DFT results

formula, space group, system, theory, remark, result
wurtzite zinc oxide, -, "Cr(i), in the lowest form on its migration path", HSE06, not checked against measurements, "relaxation volume (charge +3, Fermi level at the valence band top) 17.1 Å³; relaxation volume (charge +3, Fermi level at the conduction band bottom) 24.9 Å³"
β-silicon nitride, -, "P(Si)–P(Si) complex, in its lowest form at each charge", HSE06, not checked against measurements, "relaxation volume (charge -2, Fermi level at the valence band top) 3.9 Å³; relaxation volume (charge -2, Fermi level at the conduction band bottom) -0.6 Å³; slope of the formation energy with tensile biaxial strain in the (001) plane (charge -2, Fermi level at the valence band top) -68 meV/%; slope of the formation energy with tensile strain under uniaxial stress along [100] (charge -2, Fermi level at the valence band top, minimum over orientations) -48 meV/%; slope of the formation energy with tensile strain under uniaxial stress along [100] (charge -2, Fermi level at the valence band top, maximum over orientations) 17 meV/%"
Al3Lu, Pm-3m, Al on Lu's site, r2SCAN, -, relaxation volume (216-site supercell) -3.4 Å³; distance from the defect atom to the nearest Al atom 2.87 Å; Bader charge of the Al defect atom 0.20 e
HfZrO4, Pc, "F on O's site next to a vacancy of O, an ordered alloy, in its lowest form at each charge", r2SCAN, not checked against measurements, "relaxation volume (charge -3, Fermi level at the valence band top) 7.7 Å³; relaxation volume (charge -3, Fermi level at the conduction band bottom) 1.4 Å³; slope of the formation energy with tensile biaxial strain in the (001) plane (charge -3, Fermi level at the valence band top) -18 meV/%; slope of the formation energy with tensile strain under uniaxial stress along [100] (charge -3, Fermi level at the valence band top) 108 meV/%"
InGaZnO4, P2/m, "N on O's site next to interstitial H, with its cations ordered, in its lowest form at each charge", HSE06, not checked against measurements, relaxation volume (charge 0) 4.8 Å³; slope of the formation energy with tensile biaxial strain in the (001) plane (charge 0) 5 meV/%; slope of the formation energy with tensile strain under uniaxial stress along [100] (charge 0) 3 meV/%
TaSi2 (tantalum disilicide), "P6222, no. 180", off-center substitutional N at the Ta site, r2SCAN, another form has nearly the same energy, relaxation volume (243-site supercell) 1.1 Å³; distance from the defect atom to the nearest Si atom 1.72 Å; displacement of the N defect atom from the center of its site 1.42 Å; Bader charge of the N defect atom -2.13 e
Au (gold), "Fm-3m, no. 225", P(Au), r2SCAN, -, relaxation volume (216-site supercell) 2.3 Å³; distance from the defect atom to the nearest Au atom 2.55 Å; displacement of the P defect atom from the center of its site 0.62 Å; Bader charge of the P defect atom 0.08 e
quartz (silica), "P3221, no. 154", "Sb(Si), in its lowest form at each charge", HSE06, not checked against measurements, relaxation volume (charge 0) 16.4 Å³